1. Ca3Mg2Cu7 (R-3m): DFT (r2SCAN) Ca 3d PDOS at EF (states/eV/Ca atom) 0.64, Cu 3d PDOS at EF (states/eV/Cu atom) 0.10
2. barium yttrium cobalt fluoride Ba2YCo2F11 (P32): hybrid DFT (HSE06) theoretical minimum direct band gap 5.20 eV
3. Rh2Zn5Ga (Pbam): DFT (r2SCAN) spectral width of the indefinite-permittivity range 0.00 eV, absorptive part ε2 of the interband dielectric function averaged from 800 to 2500 nm 37
4. strontium plutonium hydride SrPu2H8 (C2/m): DFT (r2SCAN) heat of formation -0.60 eV per atom